DFT results

formula & space group & system & theory & interaction energy of the pair (negative for attraction) [eV] \\
\hline
monoclinic MnAl$_{10}$Au$_{2}$ & #12 & far pair & PET-OMat-S (machine-learned potential) & -0.089 \\